First-principles data

1. Si2CGe (space group P63mc), -1.5% biaxial strain in the (0001) plane: DFT-r2SCAN atomic volume 14.9 A^3/atom
2. Al4InP5 (space group R3m), -0.5% biaxial strain in the (0001) plane: BLYP+D3(BJ) atomic volume 21.4 A^3/atom
3. antiperovskite Sr3SnO (space group Pm-3m), +2.4% biaxial strain in the (001) plane, other dimensions held: DFT-PBEsol E(ε) − E(0) 10.68 meV per atom, direction-averaged in-plane stress σip (positive for tension) 2.535 GPa
4. In3AlPAsSb2 (space group Cm): MACE-MPA-0 (machine-learned potential) G_Hill 19.52 GPa, E_Hill 51.59 GPa, highest Γ-point phonon frequency of the simulation cell 312.0 cm-1, alloy formation enthalpy from the Cm parent compounds In4PAsSb2 and Al4PAsSb2 25.82 meV per atom, isotropic Poisson ratio (VRH) 0.321, hardness (Vickers, empirical estimate) 2.948 GPa
5. Ga7InSe6S2 (space group P3m1): HSE06+D3(BJ) theoretical minimum direct band gap 1.766 eV
6. Ag3Au2Mg3 (space group P-62m): DFT-r2SCAN density ρ 9.057 g/cc, average distance from each atom to its closest neighbor 2.782 Å, length of lattice vector a 7.339 Å, cell parameter along the c axis 3.107 Å, mean distance between the gold site and the 11 closest atoms 2.853 Å
7. Al4Ga3InAs8 (space group R3m): DFT-r2SCAN harmonic average of the effective mass of holes over crystal directions 0.285 m_0, G_Hill 42.97 GPa, E_Hill 107.4 GPa, C11 136.4 GPa, C12 42.80 GPa
8. SnVZr (space group P4/nmm): optB88-vdW density of states within about 0.4 eV of the Fermi energy 0.600 states/eV per atom
9. Ni6VTa (space group Cmmm): LDA (VWN) density of states within about 0.2 eV of the Fermi energy 0.552 states/eV per atom
10. BiCaBaSbO6 (space group R3): r2SCAN+D3(BJ)-ATM E_form -2.25 eV atom⁻¹
11. InCd2KTe2Se2 (space group Fmm2): MS1 conduction-band effective mass 0.13 m_0
12. In4Pt7Pd (space group P-1): SevenNet-0 (machine-learned potential) bulk modulus B0 168 GPa